Calculated properties

a-InGaZnO4 model prepared by cooling at 270 K/ps, O atom (bonded to 2 Ga and 1 Zn; 3.11 Å from the defect) at an O vacancy (charge 0; the missing O was bonded to 2 Ga and 1 Zn; nearest metals Zn at 1.6 Å, Ga at 1.8 Å, Ga at 1.8 Å, Zn at 3.2 Å and In at 3.4 Å) by r²SCAN (remark: such values missed their lab check; a learned potential made the glass) -> quadrupole coupling C_Q of ¹⁷O 4.74 MHz, field-gradient asymmetry η 0.77